ωB97X-D3(BJ) gives gaseous B(OH2)⁻ (singlet, in loosely held pieces, anion of: aquaboron) a B-O distance of 1.238 Å.
r2SCAN + T-matrix and Boltzmann transport predicts that a B_Al center in w-AlN (direction-averaged value for charge-neutral defects) (remark: this method missed its lab check) has a threshold defect concentration (lowering the lattice thermal conductivity at 300 K by 10%) of 2.9e+19 cm⁻³ and a threshold defect concentration (lowering the lattice thermal conductivity at 300 K by 50%) of 4.9e+20 cm⁻³.
DFT (r2SCAN) gives the (Va_In–Li_Zn) defect complex in InGaZnO4 in P2/m, #10 (ordered-cation model, ground-state structure for each q) (remark: the pair may not be bound; the supercell may bias an open shell's anisotropy; not checked against measurements) a lowest principal value of the elastic dipole (positive if it expands the crystal) (charge -3, Fermi level at the valence band top) of -6.7 eV, a middle principal value of the elastic dipole (positive if it expands the crystal) (charge -3, Fermi level at the valence band top) of -0.9 eV and a highest principal value of the elastic dipole (positive if it expands the crystal) (charge -3, Fermi level at the valence band top) of 0.9 eV.
r2SCAN+rVV10 predicts that a neutral Al atom on Ga's site in clean Ga-adatom GaN(0001)-(2×2) surface (A = 1.05 nm² per surface cell) has a mean length of the Al atom's bonds to the host (in an adatom's place) of 2.46 Å, a mean length of the Al atom's bonds to the host (in the top atomic layer (a site that bears an adatom)) of 2.04 Å, a mean length of the Al atom's bonds to the host (in the top atomic layer (a threefold site)) of 1.84 Å, a mean length of the Al atom's bonds to the host (in the third atomic layer) of 1.88 Å and a mean length of the Al atom's bonds to the host (in the fifth atomic layer) of 1.89 Å.
RPA+rSE@PBEsol//r2SCAN+rVV10 predicts that EtOH adsorbed on hydroxylated monoclinic HfO2(001), with 7.6 bridging OH per nm² (coverage 0.95 per nm², intact) (remark: not checked against measurements) has an adsorption energy (negative if bound) of -1.23 eV.
LAK on r2SCAN geometries predicts that an In atom (bonded to 5 O; 3.93 Å from the defect) at an O vacancy (charge 0; the missing O was bonded to 4 In; nearest metals In at 1.6 Å, In at 1.8 Å, In at 2.2 Å, In at 2.5 Å and In at 3.6 Å) in amorphous In2O3 (remark: such values missed their lab check, which had only other elements; a learned potential made the glass) has a quadrupole coupling C_Q of ¹¹⁵In of 314 MHz.
CCSD(T)//ωB97X-D3(BJ) gives the gas-phase ion-pair formation e⁻ + CBr3I → CBr3⁺ + I⁻ + e⁻ (remark: not checked against measurements) a thermochemical threshold energy at 0 K of 6.54 eV.
DFT (PBEsol) gives t-phase (P42/nmc) HfO2 with Ce dopants on 6.25% of cation sites filling adjacent cation planes in turn, planes normal to c in the polar phase (Hf30Ce2O64 supercell, cell shape and volume relaxed to zero stress) (remark: not checked against measurements) a mean optical permittivity of 5.37.
DFT (r2SCAN) predicts that the (H_i–C_i) defect complex in C in Fd-3m, #227 (charge -1, Cs symmetry, local vibrational mode: the 2nd highest of 7 found about its light atoms) has an isotope shift of the harmonic wavenumber (D in place of the defect's H) of -8.7 cm-1, a harmonic H/D wavenumber ratio (D in place of the defect's H) of 1.005, an isotope shift of the harmonic wavenumber (¹³C in place of ¹²C at the defect's C) of -23.1 cm-1 and an isotope shift of the harmonic wavenumber (¹³C in place of ¹²C at a C 1.31 Å from the defect's C) of -36.6 cm-1.
r2SCAN+rVV10 predicts that SiH3(NMe2) adsorbed on a free monolayer of h-BN (adsorbed as the whole molecule, 0.74 per square nanometre) has a shortest nonbonded distance from adsorbate Si to surface N of 3.51 Å.
DFT (r2SCAN) predicts that an unsupported Ø 0.61 nm nanowire with [0001] axial orientation, made of WC in P-6m2, #187 (8 atoms per unit cell, composition W4C4, T = 300 K, transport along the wire axis, projected onto atomic spheres) (remark: partly reconstructed from the ideal cut; magnetic here, unlike the bulk, perhaps spuriously; functionals differ widely on its moments) has a share of the ballistic conductance (on the undercoordinated atoms) of 75.0 %.
r2SCAN+rVV10 gives a free-standing (001) film of 12 cation layers cut from polar orthorhombic (Pca21) ZrO2 (polar axis c, 1×2 cell, with 1 × (O²⁻ added on the positive face and O²⁻ taken off on the negative face) per 53 Å² cell) (remark: not checked against measurements) a surface energy (mean of both faces) of 2.13 J/m², an energy relative to the bulk monoclinic (P21/c) phase of 330.0 meV per cation, an energy of the crystal that it was cut from relative to the bulk monoclinic (P21/c) phase of 34.8 meV per cation and a vacuum level at the polarization's positive face minus that at its negative face of -0.24 eV.
HSE06-D3(BJ)//r2SCAN+rVV10 gives the reaction H* + H* → H2(g) (recombinative desorption) at neighbouring atoms of two dimers in one row (Ge-H and Ge-H) on otherwise bare Si(001)-2×1 with a single-atomic-layer Ge termination (A = 2.36 nm² per surface cell) (remark: not checked against measurements; a state with two lone dangling bonds may have a lower, spin-polarized form) a reaction energy (to the separated products) of 0.91 eV, a reaction energy (to the adsorbed products, before desorption) of 0.80 eV and a desorption energy of the gaseous product of 0.11 eV.
ωB97M-V//ωB97X-D3(BJ) predicts that the gas-phase dissociation Mo(NtBu)H2⁺ → Mo(NtBu)H⁺ + H (remark: not checked against measurements) has a dissociation energy at 0 K of 2.52 eV.
harmonic transition-state theory on optB88-vdW//rev-vdW-DF2 gives the reaction Ru(acac)3* → Ru(CH3C(O)CHC(CH2)O)(acac)2* + H* on Ru(0001) precovered with 1.3 acac per nm² (1.59 nm² cell, acac: acetylacetonate) (remark: the same calculation in rev-vdW-DF2 missed its lab check on clean surfaces' barriers; any barrier to entering the layer is left out; may be too fast, as any rise to the separated fragments isn't counted) a log10 of the reaction probability per collision from the gas (300 °C, if the layer doesn't block it) of 0.0.
rev-vdW-DF2 with HSE06 band edges predicts that an Ar_i center in tetragonal rutile SnO2 (using elemental reference phases for the atomic chemical potentials) (remark: a lower state may be missing; not checked against measurements) has a formation energy with Fermi level in mid gap of 7.00 eV and a most stable charge with Fermi level in mid gap of 0.00 e.
DFT (PBEsol) predicts that Nb at the coincidence interface of Mo(110) with N-terminated TiN(111) (one solute atom per 0.98 nm², matched at 14:13 surface cells, rotated by 0.8°, TiN strained by 0.2% and -2.7%) (remark: the same calculation in r2SCAN missed its lab check; an idealized interface, with no sites tried inside the TiN; the fracture surfaces are metastable) has a Rice-Wang change in the work of separation per solute atom (negative if embrittling) (solute on the Mo fracture surface) of 0.37 eV.
DFT (r2SCAN) predicts that an O atom (bonded to 3 In and 1 Zn; 3.14 Å from the defect) at an O vacancy holding one H (charge +1; as H on metal; the missing O was bonded to 1 In and 2 Zn; nearest metals Zn at 2.0 Å, Zn at 2.2 Å, In at 2.5 Å, Zn at 3.0 Å and In at 3.1 Å) in amorphous mixed oxide of indium, gallium and zinc in the atomic proportions 2:1:3 (remark: such values missed their lab check; a learned potential made the glass) has a quadrupole coupling C_Q of ¹⁷O of 2.52 MHz and a field-gradient asymmetry η of 0.21.
optB88-vdW//r2SCAN+rVV10 gives the reaction [C2H3O2]* + Ru(chd)(CO)3 → [C2H3O2]Ru(chd)(CO)2* + CO (Ru(chd)(CO)3 = tricarbonyl(1,3-cyclohexadiene)ruthenium) at a full inhibitor layer of acetic acid (bound by AcOH + NH2* → C2H3O2* + NH3; 4.3 per nm²), less one molecule per cell, on amorphous Si3N4 film surface with NH2 and NH site densities of 4.3 and 4.3 nm⁻², respectively (A = 1.16 nm² per cell) (remark: not checked against measurements; its edge-sharing tetrahedra may be unusually reactive; one patch of a glass that a learned potential made; the slab has a lower form) a reaction energy (from the separated reactants to the adsorbed products) of 0.47 eV.
DD-PBE0 on HSE06 geometries gives a Va_Ge center in tetragonal GeO2 (charge -3, spin 1/2, about C1 symmetry, nucleus: Ge with 6 O at 1.74 to 1.97 Å, 1.91 Å from the atom with the most spin) (remark: the isotropic part lacks core polarization) an isotropic ⁷³Ge hyperfine coupling a of 10.2 MHz and an axial ⁷³Ge hyperfine coupling b (A∥ = a + 2b) of 0.34 MHz.
transition-state theory on optB88-vdW//r2SCAN+rVV10 predicts that the reaction Ru(PhEt)(Et-chd·H)* + H2 → RuH(PhEt)(Et-chd·H)* + H* (with that H on an atom that held the fragment) on amorphous TiO2 with 4.1 OH per nm², carrying the product of O-H* + Ru(PhEt)(Et-chd) → O-Ru(PhEt)(Et-chd·H)* (1.46 nm² cell, gas at 10 Pa) (remark: not checked against measurements; a by-product's leaving isn't counted; a lower path may exist; a product has no bond to the surface, and might desorb; one patch of a glass that a learned potential made; other bonds change too; the precursor's own reaction is doubtful; the product can fall back, so it assumes a further step that takes 1 s; with estimated vibrations) has a log10 of the net rate per site in s⁻¹, ignoring competing reactions (150 °C) of -10.4, a log10 of the net rate per site in s⁻¹, ignoring competing reactions (250 °C) of -10.1, a log10 of the net rate per site in s⁻¹, ignoring competing reactions (350 °C) of -10.1 and a log10 of the net rate per site in s⁻¹, ignoring competing reactions (450 °C) of -10.1.
LAK on r2SCAN geometries gives an H atom (neighbours Zn at 1.62 Å (which has 3 O), Zn at 1.89 Å (4 O); nearest O at 2.65 and 2.88 Å) at an O vacancy holding one H (charge 0; as H on metal; the missing O was bonded to 2 Ga and 2 Zn; nearest metals Zn at 1.8 Å, Zn at 2.2 Å, Ga at 2.7 Å, Ga at 3.1 Å and Ga at 3.4 Å) in amorphous mixed oxide of indium, gallium and zinc in the atomic proportions 1:3:6 (remark: not checked against measurements; a learned potential made the glass; this form is never the stable one in HSE06) an isotropic ¹H hyperfine coupling of 4.2 MHz, a principal ¹H hyperfine value (smallest in size) of 3.5 MHz, a principal ¹H hyperfine value (middle in size) of 3.6 MHz and a principal ¹H hyperfine value (largest in size) of 5.6 MHz.
HSE06 on r2SCAN geometries gives an O atom (bonded to 2 In and 2 Zn; 3.21 Å from the defect) (the higher in coupling of 2 such) at an O vacancy holding one H (charge +1; as H on metal; the missing O was bonded to 3 In and 1 Zn; nearest metals Zn at 1.8 Å, In at 2.2 Å, In at 2.3 Å, In at 2.5 Å and In at 3.6 Å) in amorphous mixed oxide of indium, gallium and zinc in the atomic proportions 5:1:3 (remark: such values missed their lab check; a learned potential made the glass) a quadrupole coupling C_Q of ¹⁷O of 3.90 MHz.
DFT (r2SCAN) gives the 13 O atoms (those within 4 Å of the defect) at an O vacancy holding one H (charge -1; as H on metal; the missing O was bonded to 1 In, 1 Ga and 2 Zn; nearest metals Zn at 2.1 Å, In at 2.3 Å, Zn at 2.3 Å, Ga at 2.5 Å and Ga at 3.4 Å) in amorphous mixed oxide of indium, gallium and zinc in the atomic proportions 1:1:2 (remark: not checked against measurements; a learned potential made the glass; metals trap two of the electrons, and in HSE06 such forms are almost never as stable as charge +1; includes a lasting rearrangement of the glass; without the cell's charged background, about 0.2 eV higher per unit of positive charge) a mean initial-state O 1s binding-energy shift (relative to the same atoms without the defect) of -0.19 eV.